Formula, System, Functional, Remark, "O 1s BE (vs. E_vac of the adsorbate-free surface, one-point calibration to experiment) [eV]", O 1s core-level shift with respect to the substrate line [eV]
bare alpha-Al2O3 (0001), "surface O atom (bonded to H and 3 Al; 0.1 Å below the adsorbate-free surface's top heavy atom) beside reacted HCl (split into Cl (on Al) and H (on O)), adsorbate coverage of 0.73 per nm²", PBEsol ΔSCF on r2SCAN+rVV10 geometries, "its lab check passed, but had no case like this; other products may be lower", 537.95, 2.49
(101)-oriented α-cristobalite SiO2 with a single-silanol surface concentration of 4.9 × 10¹⁴ cm⁻², "surface O atom (bonded to Si, and to W of the adsorbate; 0.1 Å above the adsorbate-free surface's top heavy atom) beside the adsorbed product of the step O-H* + WF6 → O-WF5* + HF, adsorbate coverage of 0.61 per nm²", PBEsol ΔSCF on r2SCAN+rVV10 geometries, "its lab check passed, but had no case like this; the product may have lower forms", 538.58, 0.64
bare monoclinic ZrO2(-111), "surface O atom (bonded to 2 Zr, and to Si of the adsorbate; 0.2 Å above the adsorbate-free surface's top heavy atom) beside reacted Si2Cl6 (split into Cl4Si2 (on O and Zr) and 2 × Cl (on Zr)), coverage 0.75 per nm²", HSE06 ΔSCF on r2SCAN+rVV10 geometries, "its lab check passed, but had no case like this; other products may be lower", 536.58, 1.41
bare monoclinic HfO2(-111), "surface O atom (bonded to 2 Hf, and to Si of the adsorbate; 0.1 Å above the adsorbate-free surface's top heavy atom) beside reacted SiH4 (split into SiH3 (on O) and H (on Hf)), coverage 0.76 per nm²", HSE06 ΔSCF on r2SCAN+rVV10 geometries, "its lab check passed, but had no case like this; other products may be lower", 535.88, 0.40